Relaxed structures from a DFT study of interstitial C near the interface of SiO2 on the polar faces of 4H-SiC (model 3)

They can include metastable forms and reference structures, such as a clean host or a free molecule. Learned potentials proposed many of the starting structures, and made any amorphous part.

A periodic cell (C183H16O124Si238), relaxed in HSE06:
561
Lattice="10.6704 11.089 0 -11.524 11.089 0 -0.2774 0.1456 26.3739" pbc="T T T"
C 4.122 4.499 0.607
C 3.27 7.493 0.595
C 3.687 15.587 0.629
C 2.846 18.573 0.597
C -0.97 3.016 0.737
C -5.59 9.643 0.691
C 5.507 9.654 0.688
C -3.494 11.878 0.684
C 7.606 11.884 0.677
C -6.496 12.616 0.707
C 4.598 12.618 0.713
C -1.397 14.104 0.743
C -4.388 14.856 0.685
C 6.699 14.855 0.689
C 0.037 0.056 0.756
C 1.955 2.185 0.753
C 1.152 5.223 0.751
C -1.805 5.97 0.796
C -4.79 6.709 0.776
C 6.31 6.715 0.768
C 0.331 8.175 0.8
C -2.587 8.982 0.821
C 8.51 8.981 0.823
C -8.686 10.413 0.841
C 2.407 10.416 0.841
C -0.392 11.146 0.759
C 1.527 13.275 0.76
C 0.723 16.312 0.759
C -2.23 17.059 0.805
C -0.095 19.263 0.802
Si -7.812 13.843 1.24
Si 0.724 3.5 1.344
Si -2.254 4.245 1.326
Si 2.864 5.745 1.268
Si -6.089 7.94 1.313
Si 5.009 7.947 1.306
Si -6.911 10.885 1.289
Si 4.182 10.889 1.292
Si -1.755 12.355 1.286
Si 9.344 12.357 1.284
Si -4.789 13.119 1.317
Si 6.306 13.118 1.319
Si 3.282 13.842 1.252
Si -2.677 15.334 1.333
Si -5.677 16.074 1.308
Si 5.415 16.072 1.319
Si 2.433 16.832 1.281
Si -0.108 6.458 1.373
Si -3.072 7.206 1.355
Si 2.025 8.663 1.382
Si -0.871 9.448 1.415
Si -3.924 10.183 1.377
Si 7.175 10.188 1.371
Si 0.296 14.589 1.35
Si -0.535 17.548 1.379
Si -3.498 18.296 1.358
Si 1.601 19.749 1.38
Si -1.297 20.537 1.415
Si -9.9 11.636 1.628
Si 1.195 11.636 1.631
C 0.744 3.499 3.234
C -2.247 4.237 3.219
C 2.882 5.732 3.178
C -3.084 7.217 3.237
C -6.093 7.941 3.207
C 5.006 7.944 3.201
C -3.934 10.162 3.246
C 7.164 10.164 3.243
C -6.932 10.888 3.202
C 4.164 10.889 3.204
C -1.798 12.366 3.207
C 9.3 12.366 3.205
C -4.8 13.112 3.204
C 6.297 13.111 3.205
C -7.805 13.852 3.166
C 3.291 13.85 3.175
C 0.316 14.588 3.24
C -2.672 15.327 3.224
C -5.668 16.07 3.197
C 5.427 16.069 3.205
C 2.453 16.821 3.188
C -3.511 18.306 3.239
C -0.101 6.46 3.255
C 2.036 8.668 3.265
C -0.924 9.427 3.289
C -0.528 17.55 3.26
C 1.61 19.756 3.266
C -1.35 20.516 3.29
C -9.912 11.633 3.417
C 1.184 11.633 3.42
Si 2.456 4.003 3.827
Si -3.525 5.475 3.84
Si 4.58 6.217 3.831
Si -5.227 11.388 3.849
Si 5.871 11.387 3.849
Si -3.088 13.599 3.841
Si 8.009 13.599 3.838
Si -6.091 14.346 3.82
Si 5.005 14.344 3.824
Si 2.027 15.091 3.835
Si -3.952 16.565 3.841
Si 4.152 17.305 3.838
Si 0.308 1.794 3.908
Si -0.536 4.736 3.861
Si 1.607 6.944 3.87
Si -1.375 7.697 3.881
Si -4.378 8.432 3.852
Si 6.719 8.434 3.85
Si -7.358 9.17 3.865
Si 3.739 9.17 3.863
Si 0.764 9.886 3.949
Si -2.221 10.653 3.877
Si 8.877 10.654 3.875
Si -8.182 12.139 3.887
Si 2.914 12.137 3.891
Si -0.12 12.883 3.912
Si -0.963 15.826 3.866
Si 1.18 18.035 3.877
Si -1.801 18.787 3.884
Si 0.338 20.976 3.948
C 2.459 4 5.73
C -3.524 5.474 5.733
C 4.584 6.216 5.726
C -4.38 8.428 5.743
C 6.718 8.428 5.742
C -5.227 11.383 5.74
C 5.871 11.382 5.74
C -3.091 13.601 5.737
C 8.006 13.6 5.735
C -6.085 14.345 5.718
C 5.011 14.343 5.721
C 2.031 15.089 5.736
C -3.95 16.564 5.735
C 4.155 17.305 5.732
C 0.317 1.788 5.786
C -0.529 4.739 5.752
C 1.608 6.95 5.761
C -1.381 7.695 5.769
C -7.362 9.174 5.757
C 3.736 9.173 5.756
C 0.757 9.9 5.819
C -2.232 10.647 5.766
C 8.866 10.647 5.765
C -8.198 12.135 5.771
C 2.899 12.133 5.774
C -0.11 12.877 5.789
C -0.955 15.829 5.758
C 1.181 18.041 5.767
C -1.807 18.785 5.772
C 0.331 20.99 5.819
Si -4.804 13.11 6.348
Si 6.293 13.109 6.348
Si -5.661 16.072 6.346
Si 5.435 16.071 6.347
Si 0.755 3.514 6.382
Si -2.237 4.242 6.354
Si 2.885 5.72 6.37
Si -0.099 6.463 6.384
Si -3.093 7.198 6.364
Si -6.087 7.936 6.37
Si 5.011 7.935 6.368
Si 2.038 8.668 6.407
Si -0.958 9.414 6.41
Si -3.945 10.149 6.368
Si 7.153 10.148 6.369
Si -6.929 10.894 6.381
Si 4.169 10.892 6.381
Si -9.916 11.642 6.403
Si 1.18 11.641 6.404
Si -1.815 12.373 6.383
Si 9.283 12.373 6.382
Si -7.785 13.862 6.366
Si 3.311 13.862 6.369
Si 0.327 14.603 6.387
Si -2.663 15.331 6.357
Si 2.457 16.809 6.377
Si -0.525 17.554 6.39
Si -3.519 18.289 6.366
Si 1.611 19.759 6.41
Si -1.384 20.504 6.412
C -2.229 4.245 8.233
C -3.088 7.199 8.243
C -4.806 13.105 8.23
C 6.29 13.105 8.229
C -7.793 13.859 8.246
C 3.302 13.859 8.248
C -2.654 15.335 8.237
C -5.664 16.072 8.231
C 5.431 16.071 8.231
C -3.513 18.29 8.248
C 0.759 3.511 8.269
C 2.88 5.721 8.259
C -0.093 6.472 8.271
C -6.092 7.932 8.255
C 5.008 7.931 8.254
C 2.033 8.672 8.293
C -0.957 9.417 8.298
C -3.945 10.14 8.253
C 7.154 10.138 8.255
C -6.938 10.89 8.261
C 4.16 10.889 8.261
C -9.922 11.642 8.295
C 1.175 11.641 8.296
C -1.811 12.368 8.257
C 9.286 12.367 8.255
C 0.331 14.6 8.274
C 2.452 16.811 8.265
C -0.519 17.563 8.278
C 1.605 19.763 8.297
C -1.382 20.507 8.301
Si -4.371 14.839 8.829
Si 6.726 14.839 8.829
Si 2.038 2.281 8.915
Si -0.953 3.001 8.869
Si 4.15 4.486 8.881
Si 1.178 5.237 8.905
Si -1.801 5.976 8.872
Si -4.794 6.709 8.859
Si 6.306 6.71 8.861
Si 3.305 7.434 8.913
Si 0.326 8.192 8.936
Si -2.662 8.911 8.908
Si -5.657 9.655 8.879
Si 5.442 9.655 8.879
Si -8.643 10.401 8.914
Si 2.455 10.399 8.909
Si -0.539 11.145 8.926
Si 10.559 11.145 8.928
Si -3.516 11.869 8.861
Si 7.579 11.868 8.857
Si -6.523 12.623 8.867
Si 4.573 12.623 8.867
Si 1.61 13.369 8.917
Si -1.38 14.089 8.873
Si 3.722 15.575 8.883
Si 0.75 16.325 8.912
Si -2.227 17.067 8.877
Si 2.876 18.527 8.918
Si -0.1 19.284 8.943
Si -3.083 20.002 8.917
C -0.953 2.99 10.746
C -3.94 3.751 10.69
C -4.788 6.71 10.733
C -3.519 11.856 10.735
C 7.572 11.855 10.727
C -6.533 12.621 10.749
C 4.561 12.621 10.748
C -4.366 14.841 10.69
C -5.209 17.802 10.736
C -0.119 0.065 10.836
C 4.141 4.486 10.771
C 1.172 5.24 10.802
C -1.783 5.98 10.755
C 3.296 7.427 10.818
C -2.657 8.898 10.811
C -5.662 9.648 10.761
C 5.438 9.647 10.762
C -8.647 10.407 10.806
C 2.452 10.402 10.8
C -0.547 11.151 10.835
C -9.482 13.377 10.821
C 1.612 13.374 10.823
C -1.379 14.078 10.752
C 3.711 15.575 10.773
C 0.744 16.327 10.811
C -2.209 17.071 10.76
C 2.866 18.523 10.823
C -3.072 19.992 10.828
C 0.33 8.206 10.851
C -0.094 19.299 10.861
Si -2.221 4.244 11.299
Si -5.23 4.982 11.292
Si -4.805 13.108 11.274
Si 6.289 13.107 11.271
Si -2.649 15.334 11.299
Si -5.654 16.072 11.291
Si 0.734 3.516 11.402
Si -3.084 7.153 11.418
Si -6.08 7.916 11.379
Si 5.018 7.916 11.378
Si -3.95 10.134 11.374
Si 7.15 10.136 11.377
Si -6.931 10.89 11.384
Si 4.166 10.889 11.382
Si -9.923 11.65 11.432
Si 1.176 11.642 11.426
Si -1.855 12.382 11.434
Si 9.234 12.381 11.421
Si 0.306 14.6 11.412
Si -3.505 18.246 11.428
Si 2.868 5.699 11.463
Si -0.091 6.476 11.452
Si -9.052 8.699 11.486
Si 2.046 8.691 11.472
Si -0.969 9.428 11.485
Si -7.766 13.867 11.46
Si 3.327 13.866 11.462
Si 2.441 16.794 11.464
Si -0.517 17.568 11.457
Si -1.379 20.527 11.509
C -2.194 4.256 13.12
C -4.808 13.086 13.082
C 6.282 13.086 13.079
C -2.621 15.346 13.117
C -5.671 16.078 13.104
C 5.42 16.075 13.105
C 5.022 7.882 13.25
C -3.967 10.11 13.246
C 0.703 3.524 13.281
C -3.084 7.099 13.337
C -6.075 7.881 13.251
C 7.135 10.11 13.25
C -6.911 10.886 13.267
C 4.184 10.885 13.266
C -9.924 11.686 13.315
C 1.179 11.669 13.305
C 9.177 12.394 13.346
C 0.276 14.607 13.298
C 2.862 5.676 13.419
C -0.066 6.489 13.37
C -9.02 8.73 13.42
C 2.081 8.714 13.399
C -0.985 9.445 13.415
C -1.901 12.398 13.378
C -7.73 13.874 13.437
C 3.358 13.873 13.441
C 2.435 16.778 13.414
C -0.491 17.583 13.374
C -3.501 18.197 13.352
C -1.374 20.555 13.469
Si 0.232 1.804 13.833
Si -2.823 2.658 13.842
Si 4.629 6.139 13.845
Si -4.362 8.349 13.823
Si 6.734 8.353 13.827
Si -5.204 11.424 13.763
Si 5.892 11.423 13.759
Si -3.246 13.75 13.85
Si -0.59 4.766 13.88
Si -3.57 5.264 13.857
Si 3.849 9.162 13.946
Si -8.168 12.117 13.907
Si 2.923 12.11 13.908
Si -0.163 12.877 13.859
Si -5.877 14.393 13.87
Si 5.214 14.391 13.871
Si -1.02 15.858 13.875
Si -3.993 16.356 13.861
Si 4.202 17.229 13.85
Si 2.386 3.916 14.023
Si 1.649 6.995 14.019
Si -1.402 7.677 13.987
Si -7.243 9.163 13.953
Si 0.756 9.961 13.993
Si -2.332 10.657 13.979
Si 8.77 10.665 13.988
Si 1.962 15.029 14.018
Si 1.221 18.095 14.025
Si -1.815 18.778 14.002
Si -10.295 10.002 14.059
C -3.943 3.732 15.083
C -4.367 14.826 15.084
O 0.08 1.889 15.444
O -4.39 8.24 15.446
O -5.073 11.645 15.378
O 6.016 11.644 15.374
O -0.895 4.844 15.512
O 4.857 5.935 15.454
H -1.43 7.652 15.463
O 6.694 8.252 15.45
O -8.107 11.937 15.53
O 2.999 11.946 15.532
O -0.158 12.88 15.49
O -1.349 15.943 15.5
O 4.415 17.009 15.461
H -1.834 18.749 15.484
O -6.864 9.134 15.582
O 4.215 9.141 15.58
O -2.648 10.671 15.61
O 8.448 10.679 15.621
O 2.05 3.642 15.653
O 1.801 7.215 15.652
O -10.09 10.257 15.703
O 1.627 14.826 15.654
O 1.351 18.299 15.661
C 0.81 10.199 15.966
H -3.939 3.727 16.167
H -4.367 14.823 16.169
Si -3.987 11.089 16.438
Si 7.098 11.095 16.439
Si 1.011 2.666 16.503
Si -5.542 8.727 16.472
Si 5.539 8.738 16.473
Si 0.652 13.82 16.531
Si -9.134 11.27 16.583
O 0.053 9.579 16.678
Si 2.083 11.438 16.757
Si 4.709 6.037 17.049
Si -0.576 4.913 17.096
Si -1.031 16.005 17.08
Si 4.278 17.117 17.059
Si 1.881 6.775 17.21
Si 1.435 17.86 17.216
O -4.796 9.934 17.256
O 6.289 9.941 17.258
O -9.827 12.552 17.317
O 1.472 12.785 17.448
O 0.021 3.462 17.501
O 0.591 5.915 17.473
O 3.175 5.861 17.46
O -5.874 7.511 17.481
O 5.203 7.524 17.483
O -3.605 12.266 17.457
O 7.461 12.272 17.461
O -0.448 14.546 17.463
O 0.15 16.985 17.473
O 2.743 16.972 17.482
O -8.387 10.549 17.806
O -6.014 15.943 17.774
O 5.058 15.921 17.792
O 2.91 10.721 17.928
O -1.746 5.514 18.046
O -2.202 16.607 18.025
O 1.888 7.866 18.403
O 1.402 18.947 18.413
Si -3.91 12.748 18.945
Si 7.18 12.735 18.96
O -4.481 14.257 18.974
O 6.627 14.252 18.999
Si -5.786 15.186 19.18
Si 5.325 15.188 19.206
O -0.527 7.67 19.431
Si -8.513 10.547 19.419
Si -1.883 17.371 19.448
O -1 18.746 19.433
Si -1.436 6.314 19.453
Si 2.659 10.576 19.519
O -7.044 14.266 19.615
Si 0.971 8.25 19.697
O -4.983 11.772 19.679
O 6.109 11.769 19.712
O 4.081 14.271 19.692
Si 0.499 19.317 19.718
O -9.93 9.838 19.833
O 1.223 9.859 19.819
O 8.587 12.643 19.757
O -2.521 12.698 19.775
O -7.26 9.637 19.913
O -2.885 6.757 19.994
O 3.877 9.619 19.994
O -3.324 17.777 20.028
O -8.459 12.043 20.054
O 2.673 12.039 20.216
O -5.047 5.241 20.303
O -5.517 16.306 20.307
O -0.677 5.226 20.398
O -1.09 16.271 20.351
O -5.214 7.887 20.491
O 5.918 7.868 20.552
Si -7.671 13.281 20.749
Si -4.291 6.591 20.759
Si 3.478 13.295 20.847
Si -4.728 17.625 20.796
Si -6.311 8.95 21.027
Si 4.831 8.934 21.097
O 1.434 7.666 21.151
O 0.954 18.727 21.169
Si -5.237 11.701 21.288
Si 5.897 11.695 21.329
Si 8.681 12.735 21.36
Si -2.466 12.789 21.381
O -5.503 10.171 21.739
O -6.493 12.638 21.657
O 4.673 12.659 21.736
O -8.587 14.16 21.74
O -1.586 3.134 21.767
Si -0.721 4.483 21.828
O 5.637 10.167 21.791
O 2.561 14.167 21.834
O -2.094 14.286 21.811
Si -1.149 15.588 21.812
O -7.269 8.146 22.039
O 9.725 11.688 21.997
O -1.403 11.761 22.017
O -3.919 12.347 21.969
O 7.235 12.322 21.981
O 2.817 5.718 22.1
O 3.872 8.126 22.102
O 2.376 16.805 22.11
O -3.963 6.418 22.337
Si 2.505 7.296 22.305
Si 2.06 18.383 22.301
O 0.287 15.227 22.422
O -4.403 17.406 22.369
O 0.722 4.173 22.451
Si 2.322 4.271 22.622
Si 1.878 15.367 22.654
O -1.493 5.454 22.838
O -1.851 16.655 22.781
O 8.783 9.595 23.279
O -2.353 9.662 23.282
Si -2.861 6.004 23.432
Si -3.252 17.048 23.434
Si 9.515 11.031 23.451
Si -1.6 11.084 23.462
O 2.03 7.618 23.86
O 1.617 18.692 23.865
O -11.215 11.032 24.13
O -0.132 11.053 24.13
O 2.74 4.192 24.201
O 2.242 15.315 24.245
O -2.389 7.291 24.269
O -2.9 18.335 24.323
Si -3.016 8.741 24.433
Si -3.458 19.815 24.439
O -3.447 4.999 24.522
O 6.458 8.661 24.532
O -2.502 11.946 24.479
O 8.596 11.88 24.462
O -3.697 15.936 24.49
O -4.618 8.601 24.556
O 4.806 15.142 24.646
O -6.216 15.277 24.615
O -7.111 9.092 24.7
O 3.964 9.131 24.708
O -5.119 11.077 24.681
O 5.941 11.144 24.694
O -4.444 13.495 24.688
O 6.788 13.556 24.673
O 4.074 6.423 24.775
O 3.669 17.479 24.782
Si 3.93 4.84 25.114
Si -7.91 7.719 25.062
Si 3.17 7.75 25.059
Si 3.477 15.902 25.138
Si -5.692 9.655 25.214
Si 5.386 9.702 25.208
Si -3.939 12.076 25.208
Si 7.174 12.097 25.197
Si -4.755 14.963 25.206
Si 6.306 14.972 25.213
Si -10.699 11.485 25.579
Si 0.393 11.492 25.582
O 1.364 1.967 25.728
O 0.938 13.06 25.735
O -2.537 9.417 25.813
O 8.56 9.399 25.813
O -9.351 10.556 25.808
O 1.738 10.557 25.808
H -1.213 3.183 26.014
H 0.819 5.361 26.027
H 6.053 6.864 26.048
H -6.764 12.743 25.984
H 4.324 12.748 25.989
H -1.639 14.274 26.02
H 0.394 16.449 26.036
H -2.052 6.136 26.081
H -5.048 6.853 26.056
H 0.053 8.334 26.078
H -2.477 17.222 26.09
H -0.374 19.419 26.079
